According to GGA-PBE, the (100) surface of PbSi2Ge3 (space group I-4m2) (4.1 Å film) has a density of electronic states g(E) within roughly 0.2 eV on either side of the Fermi level of 0.585 states/eV per atom.
According to GGA-PBE, the (110) surface of TaNiSi (space group F-43m) (7.9 Å film) has a density of electronic states g(E) within roughly 0.2 eV on either side of the Fermi level of 0.412 states/eV per atom.
According to GGA-PBE, Mn3Sn (space group P63/mmc, #194) (remark: doubtful) has a density of electronic states g(E) within roughly 0.2 eV on either side of the Fermi level of 0.897 states/eV per atom and a DOS spin polarization near EF of 10.57 %.
According to GGA-PBEsol, CuNiZn2 (space group Pmmm, #47) has a density of electronic states g(E) within roughly 0.2 eV on either side of the Fermi level of 0.398 states/eV per atom.
At the GGA-PBE level, the (110) surface of CdLi3 (space group Fm-3m, #225) (film 13.9 angstroms in thickness) shows a density of electronic states g(E) within roughly 0.2 eV on either side of the Fermi level of 0.485 states/eV per atom.
According to GGA-PBE, the (100) surface of Pd2GeSi (space group Pmn21) (6.9 Å film) has a density of electronic states g(E) within roughly 0.2 eV on either side of the Fermi level of 0.376 states/eV per atom.
At the GGA-PBEsol level, the (100) surface of HfZr2Ti3N6 (space group C2/m) (14.0 Å film) shows a density of electronic states g(E) within roughly 0.2 eV on either side of the Fermi level of 0.435 states/eV per atom.
According to GGA-PBEsol, the (010) surface of PdSi2Ti (space group Pmc21, #26) (film 14.3 angstroms in thickness) has a density of electronic states g(E) within roughly 0.2 eV on either side of the Fermi level of 0.592 states/eV per atom.
According to GGA-PBEsol, the (10-11) surface of Au2In3Sn (space group R-3m, #166) (film 4.0 angstroms in thickness) has a density of electronic states g(E) within roughly 0.2 eV on either side of the Fermi level of 0.593 states/eV per atom.
At the vdW-DF-cx level, the (10-10) surface of MoN2Ti (space group P-3m1, #164) (film 7.4 angstroms in thickness) shows a density of electronic states g(E) within roughly 0.2 eV on either side of the Fermi level of 0.597 states/eV per atom.
At the GGA-PBE level, a (001)-oriented film of Au2Sc (with a thickness of about 13 Å) shows a density of electronic states g(E) within roughly 0.2 eV on either side of the Fermi level of 0.661 states/eV per atom.
At the LDA level, a (111)-oriented film of Ti (with a thickness of about 14 Å) shows a density of electronic states g(E) within roughly 0.2 eV on either side of the Fermi level of 1.907 states/eV per atom.
At the LDA level, a (001)-oriented film of GdSb (approximately 9 Å thick, with La on the outermost Gd sites) (remark: doubtful) shows a density of electronic states g(E) within roughly 0.2 eV on either side of the Fermi level of 0.149 states/eV per atom and a DOS spin polarization near EF of -9.33 %.
According to WC, Pt2GeSi (space group Pmn21) has a density of electronic states g(E) within roughly 0.2 eV on either side of the Fermi level of 0.227 states/eV per atom.
According to rev-vdW-DF2, α-TiO (space group C2/m) has a density of electronic states g(E) within roughly 0.2 eV on either side of the Fermi level of 0.390 states/eV per atom.
According to LDA, the (100) surface of Cu2O3Sr (space group Cmmm, #65) (film 7.8 angstroms in thickness) has a density of electronic states g(E) within roughly 0.2 eV on either side of the Fermi level of 0.702 states/eV per atom.
At the r2SCAN+SOC level, Cu2Se2Tl (space group I4/mmm, #139) shows a density of electronic states g(E) within roughly 0.2 eV on either side of the Fermi level of 0.445 states/eV per atom.
According to LDA, the (0001) surface of Cu3Sn (space group P63/mmc, #194) (film 8.4 angstroms in thickness) has a density of electronic states g(E) within roughly 0.2 eV on either side of the Fermi level of 0.275 states/eV per atom.
At the GGA-PBE level, a (111)-oriented film of Ge2Ru (approximately 14 Å thick, with Si on the outermost Ge sites) shows a density of electronic states g(E) within roughly 0.2 eV on either side of the Fermi level of 0.678 states/eV per atom.
At the GGA-PBEsol level, the (10-10) surface of C2NbTi (space group R-3m, #166) (film 5.4 angstroms in thickness) shows a density of electronic states g(E) within roughly 0.2 eV on either side of the Fermi level of 0.632 states/eV per atom.
According to AM05, the (110) surface of TiTaSi4 (space group F222) (6.2 Å film) has a density of electronic states g(E) within roughly 0.2 eV on either side of the Fermi level of 0.641 states/eV per atom.
At the PW91 level, Bi2Sn3 (space group P-3m1, #164) (remark: doubtful) shows a density of electronic states g(E) within roughly 0.2 eV on either side of the Fermi level of 0.446 states/eV per atom.
At the LDA level, a (110)-oriented film of FeN (approximately 9 Å thick, with Al on the outermost Fe sites) shows a density of electronic states g(E) within roughly 0.2 eV on either side of the Fermi level of 0.460 states/eV per atom.
According to rev-vdW-DF2, a 2D form of C3Si2Sn (space group Imm2, #44) (2 ML) has a density of electronic states g(E) within roughly 0.2 eV on either side of the Fermi level of 0.235 states/eV per atom.